Formula & Space group & Case & Functional & Remark & Result \\
\hline
O on N's site with added H near the interface of Al2O3 on GaN(0001) & - & 4.1 Å into the GaN from interface 1, the Ga face, (0001), of GaN against Al2O3 & TASK & one site in one model; shallow levels aren't counted; the passivant doesn't stay bonded at the defect; its depth differs with its charge & stable charge state at the VBM of GaN 2 e; equilibrium charge state with E$_F$ at the conduction band edge of GaN 0.00 e \\
hafnium(IV) oxide (HfO$_2$) & Pca2$_1$ & aluminum substituting for hafnium, net spin 1 μB at charge 0 and 0 μB at charge -1 & DD-r2SCAN + one-dimensional multiphonon theory with HSE06 coupling & the same atoms are lower as another defect; the carrier changes its orbital on the way; from an extrapolated curve; near or past the s-wave limit, so it only shows fast capture; such values missed their lab check badly, and real capture can be far faster & direct multiphonon-emission cross section for valence-band hole capture at room temperature, q = -1 3.3e-13 cm² \\
HfI$_4$ adsorbate on a bare m-ZrO$_2$(-111) slab & - & coverage 0.75 per nm², intact & r2SCAN+rVV10 & not checked against measurements & adsorption energy (negative if bound) -3.83 eV \\
wurtzite aluminium nitride & P6$_3$mc & silicon–hafnium defect pair (Si$_\text{Al}$–Hf$_\text{Al}$), charge -1, spin 1/2, about Cs symmetry, nucleus: Hf with 5 N at 2.00 to 2.93 Å and 1 Si at 2.58 Å, part of the defect and with the most spin & HSE06 hybrid DFT & - & N↑ − N↓ in the atom's Voronoi cell 0.370 electrons; integrated s spin density inside the atomic PAW sphere 0.002 electrons; N$_p$↑ − N$_p$↓ in the atom's PAW sphere 0.004 electrons; d contribution to the site's PAW-sphere spin magnetisation 0.273 electrons \\
Ga:Hf$_{0.5}$Zr$_{0.5}$O$_2$ in the antipolar Pbca phase, 12.5 cation% Ga, with compensating V_O on 3.12% of O sites & - & clamped to the polar phase's (001) plane at 0% biaxial strain, in its own lowest orientation, one quasi-random Hf14Zr14Ga4O62 cell & HSE06 on r2SCAN+rVV10 geometries & not checked against measurements & theoretical electronic band gap (counting any defect levels) 5.46 eV \\
substitutional Cu on the Ru site at the RuAl(110)/Ti(0001) coincidence interface & - & one solute atom per 1.26 nm², matched at 10:18 surface cells, rotated by 5.3°, Ti strained by -2.2% and -4.2% & r2SCAN meta-GGA & this method missed its lab check; an idealized interface, with no sites tried inside the Ti; the conductor would break within itself first & Rice-Wang strengthening energy per solute atom (positive = strengthening, negative = embrittling), solute remaining on the RuAl surface -0.61 eV; W$_{sep}$(segregated) − W$_{sep}$(clean) per unit area, solute on the RuAl fracture surface -0.08 J/m^2 \\
a-In–Ga–Zn–O with cation ratio In:Ga:Zn = 3:1:1 & - & Zn atom (bonded to 4 O; 2.72 Å from the defect) at an O vacancy holding two H (charge 0; as two H on metals; the missing O was bonded to 2 In and 1 Ga; nearest metals In at 1.8 Å, Ga at 2.0 Å, In at 2.9 Å, Zn at 3.1 Å and In at 3.3 Å) & r2SCAN meta-GGA & not checked against measurements; a learned potential made the glass; includes a lasting rearrangement of the glass; with the core hole its sign may differ & ΔE$_B$(Zn 1s, initial state) with respect to the pristine-film Zn average -0.28 eV; initial-state chemical shift of the Zn 1s XPS binding energy from the same atom's defect-free value 0.20 eV \\
diamond(100)-(2×1), with one H on each dimer atom, after adsorbing 1.0 O per nm² & - & reaction 1/2 O2(g) → O(surface), 1.01 nm² cell & r2SCAN+rVV10 & this method missed its lab check on metals; a rebuilt layer, which a real surface needn't reach & integral reaction energy at this coverage, averaged from zero coverage -1.76 eV \\
amorphous oxide of Ga and Zn in the atomic ratio 1:1 & - & O atom (bonded to 1 Ga and 2 Zn at 1.83 to 1.98 Å), defect-free, quenched sample 4 & HSE06 on r2SCAN geometries & such values missed their lab check; a learned potential made the glass & nuclear quadrupole coupling constant C_Q of ¹⁷O 5.03 MHz \\
Lu:HfO$_2$ in the antipolar Pbca phase, 6.25 cation% Lu, with compensating V_O on 1.56% of O sites & - & clamped to the polar phase's (111) plane at +2% biaxial strain, in its own lowest orientation, one quasi-random Hf30Lu2O63 cell & DFT-LDA & not checked against measurements & theoretical electronic band gap (counting any defect levels) 3.62 eV \\
a-In–Ga–Zn–O with cation ratio In:Ga:Zn = 1:1:4 & - & Ga atom (neighbours O at 1.82, 1.84 and 1.88 Å; nearest metal Zn at 2.64 Å; 2.6 Å from the defect) with the most spin in its sphere at an O vacancy holding one H (charge 0; as H on metal; the missing O was bonded to 2 Ga and 2 Zn; nearest metals Ga at 1.8 Å, Zn at 1.8 Å, Zn at 2.5 Å, Ga at 2.6 Å and Zn at 3.3 Å) & r2SCAN meta-GGA & a learned potential made the glass; it may ionize in a larger cell; this form is never the stable one in HSE06 & local s spin magnetization inside the PAW sphere 0.074 electrons; n$_p$↑ − n$_p$↓ within the atomic PAW sphere 0.087 electrons; net spin of d character in the atom's projector augmented-wave sphere 0.015 electrons \\
gaseous Mn(allyl) & - & name: (allyl)manganese & G0W0@ωB97X-D3(BJ)//ωB97X-D3(BJ) & not checked against measurements & E$_B$ of occupied level 7 (numbered from the HOMO, degenerate levels grouped) 12.4 eV; E$_B$ of occupied level 8 (numbered from the HOMO, degenerate levels grouped) 12.5 eV; E$_B$ of occupied level 9 (numbered from the HOMO, degenerate levels grouped) 12.7 eV; E$_B$ of occupied level 10 (numbered from the HOMO, degenerate levels grouped) 13.0 eV; E$_B$ of occupied level 11 (numbered from the HOMO, degenerate levels grouped) 13.4 eV; E$_B$ of occupied level 12 (numbered from the HOMO, degenerate levels grouped) 13.5 eV \\
amorphous oxide of In and Zn in the atomic ratio 2:1 & - & Zn atom (bonded to 4 O; 2.46 Å from the defect) at interstitial H (charge -1; as a hydroxyl; nearest metals Zn at 2.5 Å, Zn at 2.6 Å, In at 2.7 Å, In at 2.8 Å and In at 2.9 Å) & r2SCAN meta-GGA & such values missed their lab check; a learned potential made the glass; metals trap two of the electrons, and in HSE06 such forms are almost never as stable as charge +1; includes a lasting rearrangement of the glass & C_Q(⁶⁷Zn) 18.7 MHz; EFG asymmetry parameter η 0.47 \\
gaseous NbS & - & name: niobium monosulfide & binary-encounter-Bethe (BEB) theory on G0W0 levels//ωB97X-D3(BJ) & not checked against measurements & total electron ionization cross section at 8 eV 0.208 Å²; total electron ionization cross section at 10 eV 1.21 Å²; total electron ionization cross section at 12 eV 2.96 Å²; total electron ionization cross section at 15 eV 5.18 Å²; total electron ionization cross section at 20 eV 7.70 Å²; total electron ionization cross section at 30 eV 10.3 Å² \\
titanium interstitial in amorphous Al$_3$O$_3$N & - & charge +1, mean over cells' lowest sites & r2SCAN meta-GGA & a learned potential made the glass; charge or spin leaves the guest in some cells & Bader effective charge of Ti, positive for electron loss 1.19 e; total spin moment of the cell 2 μB \\
a-In–Ga–Zn–O with cation ratio In:Ga:Zn = 1:1:2 & - & O atom (neighbours Ga at 1.87 Å (which has 4 O), Zn at 2.00 Å (4 O), In at 2.04 Å (4 O); 2.48 Å from the defect) at an O vacancy (charge +2; the missing O was bonded to 1 In, 1 Ga and 1 Zn; nearest metals In at 2.2 Å, Ga at 2.3 Å, Zn at 2.4 Å, Zn at 3.2 Å and Zn at 3.3 Å) & r2SCAN meta-GGA & such values missed their lab check; a learned potential made the glass & nuclear quadrupole coupling constant C_Q of ¹⁷O 5.85 MHz; EFG asymmetry parameter η 0.71 \\
MoN & Pnma & Pd migration by the vacancy mechanism, on Mo's site, paired with a vacancy of Mo, axes b < c < a & r2SCAN meta-GGA & this method missed its lab check; the perfect host can distort, which makes this less sure; a structure wasn't relaxed in its final electronic state & Q at fixed vacancy concentration 2.19 eV \\
solution-phase oxidation by HO$_2$⁻ of the Si–Ge linkage in SiH$_2$F–GeH$_3$ (a cluster mimicking SiGe, with water as solvent) & - & 3 further explicit waters, etchant at 1 mol/L, an alternative to the lowest path found, multistep oxidation & PBE0-D3(BJ)/SMD//B3LYP-D4 & this method missed its lab check; rough, as a constrained structure stands in for a saddle; ωB97M-V's barriers for Ge and SiGe are far above those from measured etch rates & Gibbs free energy barrier at 25 °C (largest rise from the reactants or any preceding minimum) 35.0 kJ mol⁻¹ \\
amorphous SiO2 with 4.1 OH per nm² & - & etch step (*O)3SiF + CF4(g) → (*O)2SiF2 + *OCF3 (CF4 breaking the Si-O back bond), at the Si that starts bonded to F at 1.58, O at 1.60, O at 1.61 and O at 1.63 Å, whose 1.63 Å bond breaks, 1.45 nm² cell & r2SCAN+rVV10 & this method missed its lab check on barriers; one patch of a glass that a learned potential made; one site of one small amorphous model; the reference surface relaxed to a lower form; the surface is metastable, as it has a lower form & ΔE‡ relative to the adsorbed reactants 3.00 eV; saddle-point energy relative to the separated-reactant asymptote 2.64 eV; E$_a$ (reverse) 4.13 eV; overall energy barrier (largest rise from any state to a later one) 3.00 eV \\
OH-modified Si(111) with one Si–OH bond at every surface Si atom & - & band of the antisymmetric Si-O stretch of O bonded to two Si (one mode per cell) at the reacting site after the step O-H* + SiMe3(NMe2) → O-SiMe3* + HNMe2, 1.2 nm² cell & rev-vdW-DF2 & not checked against measurements; an idealized termination; the product may have lower forms & absolute IR intensity A per cell (E-field perpendicular to the surface) 290 km/mol \\
Si$_2$Cl$_6$ on a fluorinated bixbyite Y$_2$O$_3$(111) slab with 3.1 F in bridging sites per nm² & - & coverage 0.52 per nm², reacted: split into Si2Cl5 (on O and Y) and Cl (on Y), 1 Si-Cl bond opened & r2SCAN+rVV10 & not checked against measurements; other products may be lower & reactive adsorption energy E$_{ads}$ vs. gas-phase adsorbate (more negative = stronger binding) -4.63 eV \\
(10-10) surface of β-Si$_3$N$_4$ with NH$_2$ and NH coverages of 4.5 and 4.5 nm⁻² & - & reacted O2 (split into O (on Si) and H2NO (with NH2 from the slab, with no bond to the surface)), coverage 0.76 per nm² & r2SCAN on r2SCAN+rVV10 geometries & other products may be lower & adsorbate-induced vacuum level shift relative to the adsorbate-free surface 0.22 eV \\
Hf replacing Si near the interface of (100)-oriented orthorhombic Hf$_{0.5}$Zr$_{0.5}$O$_2$ on amorphous SiO$_2$ & - & 1.2 Å into the amorphous SiO2 from interface 2, at a site bonded to 4 O & HSE06 hybrid DFT & one site in one model; its rebonding leaves an atom further out short of a bond & spin-only total magnetic moment of the supercell, charge state +2 0.00 μB; length of the shortest bond formed by the Hf atom, with O, charge state +2 1.930 Å; net atomic charge on the Hf atom from IAO population analysis, charge state +2 1.64 e \\
amorphous oxide of In and Zn in the atomic ratio 5:1 & - & In atom (with a share of the trapped electrons; neighbours O at 2.05, 2.06 and 2.43 Å; nearest metal In at 2.91 Å; 2.26 Å from the defect) at an O vacancy (charge 0; the missing O was bonded to 3 In; nearest metals In at 2.3 Å, In at 2.3 Å, In at 2.4 Å, In at 2.8 Å and In at 3.2 Å) & HSE06 on r2SCAN geometries & such values missed their lab check, which had only other elements; a learned potential made the glass & ¹¹⁵In nuclear quadrupole coupling constant (C_Q) 478 MHz; EFG asymmetry parameter η 0.20 \\
pristine CoSi$_2$(111) terminated by a complete Si–Co–Si triple layer & - & Ti atom (in I3Ti; bonded to 3 I, and to 4 Si and 3 Co of the surface) of reacted TiI4 (split into I3Ti (on Co and Si) and I (on Co and Si)), coverage 0.91 per nm² & r2SCAN+rVV10 & other products may be lower & height relative to the topmost heavy atom of the surface before adsorption 1.2 Å \\
interstitial H near the Al$_2$O$_3$/Al$_{0.25}$Ga$_{0.75}$N(0001) interface & - & 0.9 Å into the Al0.25Ga0.75N from interface 2, the N face, (000-1), of Al0.25Ga0.75N against Al2O3, bonded to 1 N at charge +1, bonded to 2 Al at charge -1 & HISS & one site in one model; shallow levels aren't counted; its depth differs with its charge & stable charge state at the VBM of Al$_{0.25}$Ga$_{0.75}$N 1 e; equilibrium charge state with E$_F$ at the conduction band edge of Al$_{0.25}$Ga$_{0.75}$N -1 e \\
gas-phase ligand exchange via proton transfer SnCl$_4$ + CH$_3$CH(CH$_3$)OH → Sn(CH$_3$CH(CH$_3$)O)Cl$_3$ + HCl & - & - & CCSD(T)//ωB97X-D3(BJ) & - & 298 K reaction enthalpy 37.6 kJ mol⁻¹ \\
amorphous oxide of In and Zn in the atomic ratio 1:1 & - & O atom (bonded to 2 In and 1 Zn; 3.85 Å from the defect) at an O vacancy (charge +2; the missing O was bonded to 1 In and 2 Zn; nearest metals Zn at 2.0 Å, Zn at 2.1 Å, In at 2.2 Å, Zn at 3.4 Å and Zn at 3.6 Å) & r2SCAN meta-GGA & such values missed their lab check; a learned potential made the glass & nuclear quadrupole coupling constant C_Q of ¹⁷O 3.14 MHz; EFG asymmetry parameter η 0.31 \\
zircon-type ZrSiO$_4$ & - & phosphorus–fluorine defect pair (P$_\text{Si}$–F$_\text{O}$), charge +1, spin 1/2, about Cs symmetry, nucleus: O with 1 P at 1.54 Å and 2 Zr at 2.22 to 2.41 Å, 1.54 Å from the atom with the most spin, mean of 2 alike & HSE06 hybrid DFT & this charge is never the stable one & N$_p$↑ − N$_p$↓ in the atom's PAW sphere 0.071 electrons \\
Ge(100)-2×1 with the dangling bond of every dimer atom saturated by one Br & - & etch step H(g) → H (on the site's neighbour Ge), with the surface's Ge-Ge parted (the first reaction of H• near the Ge-Ge back bond of (*Ge)2(*GeBr)GeBr), 1.28 nm² cell & r2SCAN+rVV10 & the saddle may be that of another motion & Ge-H distance at the transition state (a bond that the reaction forms) 4.12 Å; lower bound on the magnitude of the TS imaginary frequency 227 cm-1 \\
the reaction CO* → C* + O* on Si/Ti-terminated C54-TiSi2(131) (axes a < b < c) & - & - & harmonic transition-state theory on r2SCAN+rVV10//rev-vdW-DF2 & the same calculation in rev-vdW-DF2 missed its lab check on barriers; the surface itself rearranges & log₁₀(k_−1/s⁻¹), reverse step, per site with θ = 1 for each reacting adsorbate, T = 300 °C -7.2 \\
gas-phase dissociative ionization e⁻ + SiI(NMe2) → SiI + NMe2⁺ (rearranged) + 2 e⁻ & - & - & PBE0-D3(BJ)//ωB97X-D3(BJ) & not checked against measurements & thermodynamic threshold (T = 0 K) 9.66 eV \\